Simulation summary

1. Ca₄In₃ [R3̄, rhombohedral]: PET-OMat-S (machine-learned potential) atomic volume 30.1 Å³/atom
2. LuO₂ [C2/m, monoclinic], Ti_{Lu}, 1 in every 8 substituted: DFT-r2SCAN energy of substitution 2.43 eV
3. Y2HfZrN4 [P2/m], neutral Hf vacancy, 64-atom cell: DFT (LDA) (remark: doubtful) electronic DOS in a window of about ±0.4 eV centered on the Fermi energy 0.161 states/eV per atom
4. SnTeS₄ [P2/m, monoclinic], 2D sheet, 1 ML: r2SCAN+D3(BJ) E_vac − E_CBM 5.09 eV
5. Hf₂V₃Fe [R3̄m, rhombohedral], Hf_{Fe}⁰, 24-atom cell, μ_i = μ_i(pure element): PET-OMat-S (machine-learned potential) E_form 2.05 eV
6. In2Ga4PAs5 [P3m1], Pb substituting for In (next to 1 As and 3 P), 1 in 8: DFT-r2SCAN (remark: doubtful: the moment doesn't fit the electron count, so bands are partly filled on this k-mesh) total magnetization of the cell 0.556 μB, largest local spin magnetic moment μ_spin 0.081 μB
7. CsLiHgTe₂ [I4̄m2, tetragonal], Na_{Li}, 1 in every 5 substituted: TASK computed largest energy gap near the Fermi level 1.521 eV, computed HOMO-LUMO energy gap ΔE_HL 1.521 eV
8. ordered Cd₀.₂Zn₀.₈Se₀.₂Te₀.₈ [R3m, rhombohedral], (112̄0)-oriented surface, slab thickness = 6.4 Å: DFT-HSE06 E_vac − E_CBM 3.32 eV
9. Zr6AlGaP [P-6]: DFT-r2SCAN v_t (polycrystal) 3.331 km s⁻¹, Debye temperature from elastic wave velocities 404.7 K
10. Pt3TeS5 [Cm], sheet, 1 layer: DFT (LDA) (remark: doubtful) ionisation energy 5.48 eV
11. Sc2MoO6 [P42/mnm], neutral Mo vacancy, 36-atom cell, from the pure elements: DFT-r2SCAN E_form 14.09 eV
12. Sc₄CS₃ [I4/mmm, tetragonal], Cl_{S} (site 2 of 2), 1 in every 12 substituted: DFT-r2SCAN electronic DOS in a window of about ±0.4 eV centered on the Fermi energy 0.357 states/eV per atom
13. ordered Ga₀.₆Al₀.₄P₀.₆Sb₀.₄ [R3m, rhombohedral], Ge_{Al} (next to 4 P), dopant: Ge, 12.5%: r2SCAN+D3(BJ)+SOC electronic DOS in a window of about ±0.4 eV centered on the Fermi energy 0.081 states/eV per atom
14. Cd2ZnS3 [Cm], neutral Zn vacancy (site 2 of 2), 36-atom cell: DFT-HSE06 computed largest energy gap near the Fermi level 1.902 eV, total magnetization of the cell 2 μB, largest local spin magnetic moment μ_spin 0.252 μB
15. ordered In₀.₁Ga₀.₁Al₀.₈As₀.₈Sb₀.₂ [Pm, monoclinic]: DFT-HSE06 computed band-gap energy 1.26 eV
16. Ag₂SiTe₃ [P2₁/c, monoclinic]: DFT-PBEsol (remark: doubtful) harmonic mean of the directional hole effective masses 0.565 mₑ
17. purple plague (AuAl2) [Fm-3m], (311) surface, 16.3 Å film: DFT-r2SCAN work function Φ 4.66 eV
18. IrPtGe₂ [P2₁/m, monoclinic]: DFT-PBEsol electronic DOS in a window of about ±0.2 eV centered on the Fermi energy 0.166 states/eV per atom, Voigt–Reuss–Hill shear modulus 79.75 GPa, Young's modulus (Voigt–Reuss–Hill average) 209.1 GPa, Poisson's ratio (Hill) 0.311, polycrystalline longitudinal sound velocity 4.553 km s⁻¹, v_t (polycrystal) 2.384 km s⁻¹
19. α-silicon nitride, Cd_{Si} (site 2 of 2), 1 in every 12 substituted: DFT-r2SCAN cell length a 7.977 Å, lattice parameter c 5.636 Å, mean dopant–neighbour distance over the 4 closest atoms 2.090 Å, per-atom volume change ΔV/V_0 5.351 %
20. SrCoAsO6 [P312], (11-20) surface, 4.9 Å film: DFT-HSE06 largest local spin magnetic moment μ_spin 1.225 μB
21. La3Pt4Zn4 [C2/m], Cd substituting for Zn, 1 in 12: DFT-PBEsol electronic DOS in a window of about ±0.4 eV centered on the Fermi energy 0.525 states/eV per atom
22. SrSbO₂Cl [Cmcm, orthorhombic], (100)-oriented surface, slab thickness = 11.3 Å: DFT-HSE06 ⟨d_NN⟩ 2.322 Å, distance between the top and bottom atomic planes of the slab 11.47 Å, shortest interatomic contact 1.961 Å
23. LaPdGeP [P4/nmm], neutral La vacancy, 32-atom cell, from the pure elements: DFT-r2SCAN E_form 5.44 eV
24. HfO2 [P42/nmc], Rh substituting for Hf, 1 in 8: DFT-r2SCAN (remark: doubtful) computed largest energy gap near the Fermi level 1.330 eV; vs experimental value: undoped HfO2 (phase not stated): band gap = 5.5 eV